Computed values

## Ba2CaMoO6 (space group Fm-3m), (1 1 0) face, terminated by 2 O, with Ba2CaMoO2 beneath, from the bulk band edges
DFT-r2SCAN results
conduction band minimum below the vacuum level: 3.1 eV

## NaLi3BaB6O12 (space group R-3), (0001) face, Ba-terminated, with 3 O beneath, from the bulk band edges
DFT-r2SCAN results
conduction band minimum below the vacuum level: -1.0 eV

## α-NaFeO2-type KBiSe2, (10-14) face, Se-terminated, with KBi beneath, from the bulk band edges
r²SCAN+rVV10 results
conduction band minimum below the vacuum level: 3.4 eV

## antifluorite Rb2O (space group Fm-3m), (110) surface, ending in half a plane of Rb2O over Rb2O, from the bulk band edges
r²SCAN+rVV10 results
conduction band minimum below the vacuum level: 0.4 eV

## tetragonal Ag2HgI4, (1 1 0) face, terminated by half a layer of AgI2, with I beneath, from the bulk band edges
DFT-HSE06 results
conduction band minimum below the vacuum level: 4.7 eV

## Rh2S3 (space group Pbcn), (0 0 1) face, terminated by half a layer of S, with S and Rh beneath, from the bulk band edges
DFT-HSE06 results
conduction band minimum below the vacuum level: 5.2 eV

## wurtz-stannite AgCd2GaSe4, (0 1 0) face, Cd2Se2-terminated, with GaSe beneath, from the bulk band edges
DFT-HSE06 results
conduction band minimum below the vacuum level: 4.8 eV

## Ag2CuAsS4 (space group I-4), (1 0 1) face, terminated by half a layer of Ag, with S beneath, from the bulk band edges
DFT-r2SCAN results
conduction band minimum below the vacuum level: 4.7 eV

## IrSbS (space group Pca21), (0 0 1) face, Sb-terminated, with Ir beneath, from the bulk band edges
DFT-HSE06 results
conduction band minimum below the vacuum level: 4.3 eV

## Hg2Cd2ZnSe5 (space group I-4m2), (0 0 1) face, terminated by half a layer of Hg, with Se and Hg beneath, from the bulk band edges
DFT-HSE06 results
conduction band minimum below the vacuum level: 4.8 eV

## CdGa4P4S (space group R3m), (11-20) face, CdGa4P4S-terminated, with CdGa4P4S beneath, from the bulk band edges
DFT-HSE06 results
conduction band minimum below the vacuum level: 3.4 eV

## SnGeS3 (space group P21/c), (0 1 0) face, S-terminated, with Sn beneath, from the bulk band edges
DFT-HSE06 results
conduction band minimum below the vacuum level: 3.7 eV

## AgNb3O8 (space group Ibam), (011) surface, ending in O over O and 2 O, from the bulk band edges
DFT-HSE06 results
conduction band minimum below the vacuum level: 4.9 eV

## Pd(SO4)2 (space group C2/m), (1 1 0) face, O-terminated, with O and S beneath, from the bulk band edges
DFT-HSE06 results
conduction band minimum below the vacuum level: 7.0 eV

## RbMgCl3 (space group P63/mmc), (10-11) face, terminated by Cl (out of RbCl), with Mg, 2 Cl, Mg, RbCl3, Mg, 2 Cl, Mg, RbCl and RbCl3 beneath, from the bulk band edges
DFT-HSE06 results
conduction band minimum below the vacuum level: 1.6 eV

## Ag2AlBSe4 (space group I-4), (1 1 0) face, Se-terminated, with AgB beneath, from the bulk band edges
DFT-HSE06 results
conduction band minimum below the vacuum level: 3.8 eV

## barytocalcite BaCa(CO3)2, (0 0 1) face, O-terminated, with C beneath, from the bulk band edges
DFT-r2SCAN results
conduction band minimum below the vacuum level: 1.4 eV

## DySBr (space group Pmmn), (013) surface, ending in Br over half a plane of S, Dy and Br, from the bulk band edges
DFT-HSE06 results
remark: 4f levels left out
conduction band minimum below the vacuum level: 3.7 eV

## Ba2In2O5 (space group Pmm2), (1 0 0) face, In2O3-terminated, with Ba2O2 beneath, from the bulk band edges
DFT-HSE06 results
conduction band minimum below the vacuum level: 3.8 eV

## Cs2MnV2O6Br2 (space group Cmm2), (0 1 0) face, MnBr2-terminated, with O beneath, from the bulk band edges
r²SCAN+U results
conduction band minimum below the vacuum level: 5.1 eV

## BaSr3Ti4O12 (space group I4mm), (1 0 0) face, BaSr3O4-terminated, with Ti4O8 beneath, from the bulk band edges
DFT-r2SCAN results
conduction band minimum below the vacuum level: 1.3 eV

## Ba3YScS6 (space group R-3c), (12-32) face, terminated by YS (out of Y2S3), with S beneath, from the bulk band edges
r²SCAN+rVV10 results
conduction band minimum below the vacuum level: 2.6 eV

## AgNiF3 (space group Cmcm), (0 1 0) face, Ag-terminated, with 2 F beneath, from the bulk band edges
r²SCAN+U results
conduction band minimum below the vacuum level: 3.0 eV

## K2IrF6 (space group P-3m1), (0001) face, K-terminated, with 3 F beneath, from the bulk band edges
DFT-HSE06 results
conduction band minimum below the vacuum level: 4.5 eV